1. Ag5CuSn2 (space group Pm), -1% [010] uniaxial strain: r2SCAN largest Cu–ligand distance in the first coordination shell 3.116 Å, ⟨ε_⊥⟩ 0.402 %
2. Cu2AlGaO4 (space group Imm2): r2SCAN largest Cu–ligand distance in the first coordination shell 1.864 Å